According to r2SCAN, BaEr2O5Zn in Pnma has a Pugh's ratio B/G of 1.99, a longitudinal wave velocity of 5.36 km/s, a speed of sound (transverse waves) of 2.94 km/s, a vm of 3.28 km/s, a Debye temperature of 410 K and a lower limit of lattice thermal conductivity of 1.1 W/(m K).